DFT results

formula & symmetry & system & theory & remark & result \\
\hline
Nb in place of one Ta atom 0.8 Å below the Si-terminated TaSi2(10-12) surface & - & - & RPBE on rescaled rev-vdW-DF2 geometries & the same calculation in rev-vdW-DF2 missed its lab check on pure metals & energy to replace one tantalum atom with niobium using the elemental solids as reservoirs -0.29 eV; ΔE_seg (this site minus the equivalent site at 4.2 Å depth) -0.06 eV \\
w-Al0.67Sc0.33N(0001) capacitor (Ni(111) electrodes, shorted, V = 0) & - & 8 cation layers, ordered zigzag chains of the minority cation, mismatch taken up by straining the fcc Ni, abrupt interfaces, no domain walls & RPBE on r²SCAN+rVV10 geometries & not checked against measurements & out-of-plane internal field E_int in the film (positive if parallel to the polarization) 0.6 MV/cm \\
MFM capacitor at V = 0 (film: Pca21 ZrO2 (001), both electrodes: Mo (110)) & - & 8 cation planes thick, bcc Mo strained to fit the film, abrupt single-domain model, polarization counted from cubic fluorite, with 1/2 F added for each outermost cation at its top interface, polarized away from the top interface & RPBE on r²SCAN+rVV10 geometries & the same calculation in HSE06 missed its lab check & φ_Bn at the interface where P points from the electrode into the film 1.27 eV; n-type SBH (polarization into the interface) 1.24 eV; φ_Bp at the interface where P points from the electrode into the film 2.69 eV; p-type SBH (polarization into the interface) 2.71 eV \\
tetragonal ordered Mg0.5Zn0.5Se & P-4m2, #115 & Re_Zn, ordered phase of the alloy & HSE & spin-orbit coupling matters here, and is left out; less sure for a partly filled d or f shell; the host's gap may be too narrow & ε(2+/1+) − E_v 0.83 eV; E_c − ε(2+/1+) 2.11 eV; ε(1+/0) − E_v 1.42 eV; E_c − ε(1+/0) 1.53 eV \\
In-Ga-Zn oxide (amorphous, 1:1:4 metal atomic ratio) & - & O atom (bonded to 2 In and 2 Zn; 3.38 Å from the defect) at an O vacancy (charge 0; the missing O was bonded to 1 In, 1 Ga and 2 Zn; nearest metals Ga at 1.6 Å, Zn at 1.7 Å, In at 2.1 Å, Zn at 2.6 Å and Ga at 3.3 Å) & HSE06 on r²SCAN geometries & such values missed their lab check; a learned potential made the glass & ¹⁷O quadrupole coupling C_Q (eQV_zz/h) 2.99 MHz \\
isolated Al(ads) at step B (triangular microfacet) of Ir(111) & - & - & GGA-PBEsol & the same calculation in r2SCAN+rVV10 missed its lab check on metal adatoms & adsorption energy at the step foot, relative to the free atom (negative = bound) -5.754 eV \\
hydroxylated m-HfO2(-111) slab with 2.3 singly coordinated and 2.3 bridge-bonded OH groups per nm² of surface & - & O atom (in C2CoNO3; bonded to N) of the adsorbed product of the step Co(CO)3(NO) → Co(CO)2(NO)* + CO, surface coverage 0.76 nm⁻² & r²SCAN on r²SCAN+rVV10 geometries & the product may have lower forms; less sure, as electrons probably drifted into a level that the hole pulls down & final-state Bader charge of O, including the core-hole charge -0.41 e; adsorbate Bader electron gain in the core-hole state (overstates charge transfer) 0.25 \\
CH3CH2I on O-precovered Ru(0001) (9.8 O/nm²) & - & simulation cell of 1.02 nm² in the surface plane & RPBE//rev-vdW-DF2 & the same calculation in rev-vdW-DF2 missed its lab check on clean surfaces & binding energy to the surface (negative if bound) -0.13 eV; weakening of adsorption relative to the clean surface (positive if weaker) 0.32 eV \\
Si3N4/GaN structure with polar interfaces & - & Si atom (bonded to 4 N at 1.71 to 1.78 Å; 3.4 Å from the defect's centre; 3.2 Å into the amorphous Si3N4 from the interface at the N face (000-1) of GaN) at an N vacancy (charge +3; 4.0 Å into the amorphous Si3N4 from the interface at the N face (000-1) of GaN) in a stack & PBEsol ΔSCF on HSE06 geometries & atoms' shifts narrowly missed their lab check; one small model of the interface; the frozen core made Si's shifts 12% too large in test molecules & Si 2p core-electron binding energy shift (ΔCEBE), zeroed at the interior average of the amorphous Si3N4 film without the defect 0.96 eV; Si 2p core-level shift in the initial-state approximation, relative to the average for atoms inside the amorphous Si3N4 in the absence of the defect 1.08 eV; final-state contribution to the Si 2p core-level shift relative to the mean line inside defect-free amorphous Si3N4 -0.12 eV \\
alpha-quartz SiO2 & - & Ga_Si-S_O, charge +2, spin 1/2, about C1 symmetry, nucleus: S with 1 O at 1.58 Å and 1 Si at 2.35 Å, part of the defect and with the most spin & HSE & the isotropic part lacks core polarization & sulfur-33 hyperfine interaction principal value closest to zero -40.7 MHz; ³³S HFC tensor principal component (intermediate in magnitude) -47.1 MHz; largest-magnitude principal value of the ³³S hyperfine tensor 196 MHz \\
sublimation 1/2 Ga2(C5H12N3)2(NMe2)4(s) → GaC9H24N5(g) (C5H12N3 has SMILES CN(C)C(=[N-])N(C)C) & - & disordered molecular solid treated as ordered, P-1 symmetry, primitive cell of 2 formula units, packing assumed from the corresponding aluminum compound & PBE0-D4//rev-vdW-DF2 & the same calculation in rev-vdW-DF2 missed its lab check on differences between like compounds & vibrationless sublimation energy Δ_subE at 0 K 176.7 kJ/mol; enthalpy of sublimation at 298 K, estimated as the static sublimation energy minus 2RT 171.8 kJ/mol \\
ordered Hf0.5Zr0.5O2 & Pc, #7 & F_O-H_i, O site, CN = 1 Hf + 2 Zr, ⟨d⟩ = 2.11 Å, M = 1 μB (q = +1) and 0 μB (q = 0), metastable geometry for q = +1 & DD-r²SCAN & one charge is never the lowest (negative U); the host also self-traps holes; such values missed their lab check & E_em for hole capture at q = 0 (vertical, if radiative) 0.65 eV; vertical photoionization energy for hole emission from charge state +1 4.33 eV \\
SiO2 on Si(001) & - & Si atom (bonded to 1 O at 1.69 Å and 3 Si at 2.35 to 2.36 Å; 1.7 Å from the defect's centre; 0.7 Å into the Si from the interface) at a regular Si-Si bond with added F (charge -1; 0.3 Å into the amorphous SiO2 from the interface) in a stack & PBEsol ΔSCF on HSE06 geometries & atoms' shifts narrowly missed their lab check; one small model of the interface; the passivant doesn't stay bonded at the defect; the frozen core made Si's shifts 12% too large in test molecules & Si 2p CLS vs. the average BE inside defect-free Si 0.54 eV; Si 2p ΔBE (initial-state part, ref. mean BE inside the Si without the defect) 0.12 eV; ΔBE(Si 2p), final-state term, w.r.t. mean line inside defect-free Si 0.42 eV \\
a Ge dangling bond (backed by two Ge and one O) near the interface of GeO2 on Ge(001) & - & 0.9 Å into the Ge from interface 1, total charge 0, reaction: Ge• + HF → Ge-F + H & r²SCAN & one path at one site in one model; an end point may not be fully relaxed; the path dips below its start; not checked against measurements & initial-state energy, E_IS, with the lone neutral dangling bond and HF in the gas phase as the energy zero -0.16 eV \\
zircon (ZrSiO4) & - & P_Si-Y_Zr, charge +1, spin 1/2, about Cs symmetry, nucleus: Zr with 8 O at 2.06 to 2.28 Å, 2.28 Å from the atom with the most spin & DD-PBE0 on HSE06 geometries & - & ⁹¹Zr quadrupole coupling constant C_Q -25.1 MHz; integrated spin magnetization in the atom's Voronoi volume -0.009 electrons \\
corundum (Al2O3) & - & Cl_O-La_Al, charge 0, spin 1/2, about C1 symmetry, nucleus: La with 8 O at 2.16 to 2.81 Å and 1 Cl at 2.61 Å, part of the defect and with the most spin & DD-PBE0 on HSE06 geometries & this charge is never the stable one; the isotropic part lacks core polarization & isotropic HFCC for lanthanum-139 27.5 MHz; lanthanum-139 axial hyperfine parameter b (with A∥ = a + 2b) 23.2 MHz \\
surface reaction CHOH(a) → CH(a) + OH(a) on (Sc,Si)-terminated ScSi(010) in the c < a < b axis convention & - & - & r²SCAN+rVV10//rev-vdW-DF2 & the same calculation in rev-vdW-DF2 missed its lab check & intrinsic activation energy of the surface step, from the adsorbed reactant 0.13 eV \\
bixbyite In2O3 & - & B_O, charge state +5, B relaxed off-center, resembling an interstitial–vacancy pair, free-carrier scattering neglected & HSE06 (partly with r²SCAN force constants) + T-matrix and Boltzmann transport & the same calculation in r2SCAN missed its lab check on dopants that give free carriers; the defect's scattering is probably a little low & lattice thermal conductivity at 300 K for a defect concentration of 1 × 10¹⁷ cm⁻³ 12.7 W m-1 K-1; lattice thermal conductivity (LTC) with 1 × 10^18 defects/cm^3 at T = 300 K 12.7 W m-1 K-1; κ_L at 300 K with 1 × 10¹⁹ defects/cm³ 11.8 W m-1 K-1; κ_ph (T = 300 K, N_def = 1 × 10²⁰ cm⁻³) 8.40 W m-1 K-1 \\
4H-SiC & - & Cl_C-Sc_Si, 4H polytype, charge -1, spin 1/2, on the hexagonal site of C and the quasi-cubic site of Si, about C1 symmetry, nucleus: C with 4 Si at 1.88 to 1.89 Å, 4.38 Å from the atom with the most spin & DD-PBE0 on HSE06 geometries & - & A_iso(¹³C) 23.4 MHz; axial component b of the carbon-13 hyperfine tensor (A∥ = a + 2b) 1.37 MHz; integrated spin magnetization in the atom's Voronoi volume 0.015 electrons \\
a shorted capacitor of polar (Pca21) Hf0.5Zr0.5O2 (001) between O-ended RuO2(100) electrodes & - & 8 cation planes thick, ordered alloy, rutile RuO2 strained to fit the film, abrupt single-domain model, polarization counted from cubic fluorite, with 1/2 O removed and 1/2 N added for each outermost cation at its top interface & r²SCAN+rVV10 & not checked against measurements; an electrode reconstructed; an energy is sensitive to spin & E_up − E_down per unit area 0.36 J/m^2 \\
luzonite Ga0.75Al0.25As & P-43m, #215 & K_Ga, ordered phase of the alloy & DD-RSH-CAM & - & maximum stable charge state, q_max 1 e; q_min (lowest stable charge state) -2 e \\
shorted metal-ferroelectric-metal structure of Pca2_1 ZrO2(001) with Ti-terminated TiN(111) as top and bottom electrodes & - & 8 cation planes thick, rock-salt TiN strained to fit the film, abrupt single-domain model, polarization counted from cubic fluorite, with 1/2 H added for each outermost cation at its top interface & PBEsol on r²SCAN+rVV10 geometries & not checked against measurements; a band edge is near the Fermi level in r2SCAN+rVV10, so carriers may spill into the film; electrons in the film probably pin an interface's barrier; such voltages were far off in lab checks, mostly with the wrong sign & built-in bias from the top-minus-bottom electron barrier difference at zero electric displacement 0.05 V \\
cubic GaSb & - & Si_Sb-V_Sb, charge 0, atom: Si with 4 Ga at 2.39 to 2.45 Å, part of the defect & r²SCAN & - & net Bader charge on Si in the ground state -0.11 e \\
clean rutile GeO2(110) & - & ordered monolayer of the phosphonic acid C6H7O3P (R-PO(OH)2 → RPO3H* + H*, R = phenyl, H* on a surface anion), surface density 3.74 molecules per nm², 2 in each cell & rev-vdW-DF2 & this kind of calculation missed its lab check; sensitive to the slab's thickness; such changes were mostly too negative; a proton has passed between the heads, so the equation gives their average form & WF shift vs. uncoated substrate (flat-band vacuum-level step) -2.68 eV \\
cubic ordered AlSb0.125As0.875 & F-43m, #216 & Mo_i, ordered phase of the alloy & r²SCAN & - & Bader charge of the Mo atom in charge state +2 0.20 e; Bader charge of the Mo atom in charge state +1 -0.14 e; Bader charge of the Mo atom in charge state 0 -0.46 e \\
wurtzite AlN co-doped with Mg (16.7% of cation sites) and Ti (16.7% of cation sites) & - & Al32Mg8Ti8N48 SQS (one configuration), (0001) film strained biaxially by +1%, homogeneous +P to -P or reverse switching through the layered hexagonal structure & r²SCAN+rVV10 & - & transition-state volume per cation 19.55 Å3; axial ratio c/a of the saddle-point configuration 1.355; calculated band-gap energy (at the transition state) 0.64 eV \\
hexagonal Re & P63/mmc, #194 & Na diffusing by the vacancy mechanism, Re-site substitutional–vacancy pair, vacancy also on the Re site & RPBE on r²SCAN geometries & the same calculation in r2SCAN missed its lab check on differences between solutes & Q with thermal equilibrium vacancies 4.18 eV; Q at fixed vacancy concentration 1.05 eV \\
initially clean beta-Si3N4(10-10) after adsorption of 6.8 × 10¹⁴ HBr molecules/cm² & - & lateral cell area of 1.32 nm² & r²SCAN+rVV10 & a rebuilt layer, which a real surface needn't reach; from a provisional projection & bond-averaged H-N ICOHP for added H atoms with N coordination number 1 -8.80 eV; mean ICOBI per H–N bond, added H with 1 N neighbours 0.83 \\
In-Ga-Zn oxide (amorphous, 2:1:3 metal atomic ratio) & - & In atom (bonded to 4 O; 2.76 Å from the defect) at interstitial H (charge -1; as H on metal; nearest metals In at 1.8 Å, Zn at 2.4 Å, Zn at 2.5 Å, In at 2.8 Å and Zn at 3.0 Å) & LAK on r²SCAN geometries & such values missed their lab check, which had only other elements; a learned potential made the glass; usually not the lowest form at this charge & ¹¹⁵In C_Q 276 MHz \\
amorphous In-Ga oxide (In:Ga = 2:1) & - & O atom (of a hydroxyl; neighbours Ga at 1.89 Å (which has 4 O), In at 2.33 Å (6 O), In at 2.35 Å (6 O); H at 1.003 Å; 1.0 Å from the defect) at interstitial H (charge +1; as a hydroxyl; nearest metals Ga at 2.3 Å, In at 2.4 Å, Ga at 2.6 Å, In at 3.0 Å and In at 3.4 Å) & r²SCAN with a full core hole & such values missed their lab check; a learned potential made the glass & O K-edge XANES onset shift (same atom, with defect minus without) 1.71 eV; change in oxygen K-edge X-ray absorption centroid energy from that of the same atom without the defect 0.88 eV \\
amorphous In-Zn mixed oxide with a molar In-to-Zn ratio of 5:1 & - & O atom (bonded to 3 In and 1 Zn; 3.41 Å from the defect) at an O vacancy holding two H (charge 0; as two H on metals; the missing O was bonded to 3 In; nearest metals In at 2.0 Å, In at 2.1 Å, In at 2.2 Å, In at 3.3 Å and Zn at 3.3 Å) & r²SCAN & not checked against measurements; a learned potential made the glass; with the core hole its sign may differ & O 1s binding energy shift without final-state effects, relative to the O average in the defect-free film 0.13 eV; defect-induced initial-state shift in the O 1s binding energy of the same atom 0.09 eV \\
H2O2-mediated oxidation of the silicon model compound Si(SiH3)3–H at the Si–H bond in aqueous solution & - & 1 M etchant, 3 extra explicit solvent waters, competing path to the lowest found, oxidation in multiple steps & ωB97M-V/C-PCM//B3LYP-D4 & this method missed its lab check & Gibbs free energy barrier at 25 °C (largest rise from the reactants or any preceding minimum) 154.8 kJ/mol \\